{"formula": "MgFeO₂", "sg": "Fddd, No. 70", "xc": "r2SCAN+U", "enthalpy of formation [eV per atom]": -2.2}
{"formula": "Nd₄Cu₅O₁₁", "sg": "C2/m, No. 12", "xc": "r2SCAN+U", "remark": "4f levels left out", "calculated direct band gap [eV]": 1.48}
{"formula": "Ti₂VO₅", "sg": "C2/c, No. 15", "xc": "r2SCAN+U", "mass per unit volume [g/cc]": 4.40, "decomposition energy ΔEd (compound minus competing phases) [meV per atom]": 11}
{"formula": "MgZrSnO₄", "sg": "P1̄, No. 2", "xc": "r2SCAN+rVV10", "net magnetic moment μ [μB per atom]": 0.0}
{"formula": "Tl₃CuTeSe", "sg": "I2₁3, No. 199", "xc": "HSE06+D3", "net magnetic moment μ [μB per atom]": 0.0}
{"formula": "NiTi2N3", "sg": "C2/m", "xc": "DFT-r2SCAN", "mass per unit volume [g/cc]": 5.07, "decomposition energy ΔEd (compound minus competing phases) [meV per atom]": 106, "energy of cohesion [eV per atom]": 5.95}
{"formula": "Nb₃S₄", "sg": "P6₃/m, No. 176", "xc": "r2SCAN+rVV10", "enthalpy of formation [eV per atom]": -1.3}
{"formula": "Nb8Co4C9", "sg": "C2/m", "xc": "DFT-PBEsol", "enthalpy of formation [eV per atom]": -0.4}
{"formula": "2H-niobium disulphide", "xc": "DFT-r2SCAN", "mass per unit volume [g/cc]": 4.24, "energy of cohesion [eV per atom]": 5.33, "measured": "density 4.41 g/cm³ (hexagonal); NbS2 (phase not stated): cohesive energy 5.68 eV per atom"}
{"formula": "Si(BF₄)₂F₂", "sg": "I4̄m2, No. 119", "xc": "DFT-r2SCAN", "calculated VBM–CBM gap [eV]": 9.3}
{"formula": "Cs4CdSbAs", "sg": "R3m", "xc": "DFT-HSE06", "calculated VBM–CBM gap [eV]": 1.2}
{"formula": "(102)-oriented BiZr₂O₂ surface", "sg": "I4/mmm, No. 139", "xc": "DFT-r2SCAN", "surface energy per unit area [J m-2]": 1.1}
{"formula": "Ni₁₇Ge₄Se₄", "sg": "P4mm, No. 99", "xc": "r2SCAN+rVV10", "volume per atom [Å3/atom]": 13}
{"formula": "Mn₃CoAl₁₀", "sg": "P6₃/mmc, No. 194", "xc": "DFT-r2SCAN", "net magnetic moment μ [μB per atom]": 0.0}
{"formula": "thallous selenide (Tl₂Se)", "sg": "P31m, No. 157", "xc": "HSE06+D3", "volume per atom [Å3/atom]": 30}
{"formula": "AuGaSiO₅", "sg": "P2₁/c, No. 14", "xc": "DFT-r2SCAN", "calculated direct band gap [eV]": 1.73}
{"formula": "CoPdS₂", "sg": "C2, No. 5", "case": "double counting: fixed, bands: pbesol, kelvin: 600", "xc": "PBEsol+DMFT at 600 K with a fixed double counting, paramagnetic", "Eg (DMFT, paramagnetic) [eV]": 0.0, "DMFT mass renormalization": 2.19, "Sommerfeld coefficient γ per formula unit from DMFT [mJ/(mol K²)]": 17.3, "maximum persistent local moment μ_loc (one Cartesian component, paramagnetic DMFT) [μ_B]": 1.08, "largest equal-time local moment ⟨m_z²⟩^(1/2) from dynamical mean-field theory (DMFT) [μ_B]": 1.78}
{"formula": "(113)-oriented Zr₄V₃CrAs₄ surface", "sg": "P4/mmm, No. 123", "xc": "DFT-r2SCAN", "surface energy per unit area [J m-2]": 1.5}
{"formula": "NbCu₄", "sg": "Pmma, No. 51", "xc": "PET-MAD, harmonic, on a structure that the potential relaxed and DFT didn't", "wavenumber of the lowest-lying q = 0 optical phonon computed with an ML potential (negative for an unstable mode) [cm⁻¹]": 8, "ω_max(Γ) (MLIP, no LO-TO splitting) [cm⁻¹]": 276, "phonon ω_min over cell-doubling q (ML potential, < 0 if imaginary) [cm⁻¹]": 3, "frequency of the most unstable phonon mode with a machine-learned interatomic potential (negative, or 0 if all modes are stable) [cm⁻¹]": 0, "phonon ω_max (MLIP) [cm⁻¹]": 292, "MLIP-predicted mean phonon wavenumber [cm⁻¹]": 172}
{"formula": "Be₂NH", "sg": "R3̄m, No. 166", "xc": "SCAN", "mass per unit volume [g/cc]": 1.97}
{"formula": "CoSiTe₄", "sg": "Cmcm, No. 63", "xc": "r2SCAN+rVV10", "enthalpy of formation [eV per atom]": 0.0}
{"formula": "SnTeO₄", "sg": "I4/mcm, No. 140", "xc": "r2SCAN+rVV10", "mass per unit volume [g/cc]": 7.20, "decomposition energy ΔEd (compound minus competing phases) [meV per atom]": 326, "energy of cohesion [eV per atom]": 4.11}
{"formula": "ordered Sc₀.₅Ga₀.₅N", "sg": "Pna2₁, No. 33", "xc": "DFT-r2SCAN", "net magnetic moment μ [μB per atom]": 0.0}
{"formula": "Ba3Ta4O12", "sg": "P4/mmm", "case": "(001) surface", "xc": "DFT-r2SCAN", "surface energy per unit area [J m-2]": 1.1}
{"formula": "YPtCrO₅", "sg": "Pmn2₁, No. 31", "xc": "r2SCAN+U", "maximum magnetic moment on an individual atom [μ_B]": 2.40, "magnetization [T]": 0.00, "min(E_non-FM) − EFM [meV per magnetic atom]": -4}
{"formula": "ScW", "sg": "P4/nmm, No. 129", "xc": "DFT-r2SCAN", "mass per unit volume [g/cc]": 9.34, "decomposition energy ΔEd (compound minus competing phases) [meV per atom]": 56, "energy of cohesion [eV per atom]": 5.94, "total DOS at the Fermi energy [per eV per atom]": 0.63}
{"formula": "ScCr2As2", "sg": "P-3m1", "xc": "r2SCAN+rVV10", "enthalpy of formation [eV per atom]": -0.7}
{"formula": "Nb4V12BeSiB8", "sg": "P4/mcc", "case": "(102) surface", "xc": "DFT-r2SCAN", "workfunction [eV]": 4.1}
{"formula": "rock-salt cobalt monoxide", "sg": "Fm3̄m, No. 225", "case": "start: r²SCAN", "xc": "spin-polarised G0W0@r2SCAN", "energy separation from the CBM up to the lowest empty d state in one-shot GW on r2SCAN [eV]": 0.00}
{"formula": "TlAgHgTe₂", "sg": "Pmc2₁, No. 26", "xc": "r2SCAN+rVV10", "volume per atom [Å3/atom]": 30}
{"formula": "Cu₂ZnGe₂", "sg": "P6₃/mmc, No. 194", "xc": "DFT-r2SCAN", "net magnetic moment μ [μB per atom]": 0.0}
{"formula": "LaCo", "sg": "I41/amd", "xc": "DFT-r2SCAN", "volume per atom [Å3/atom]": 25}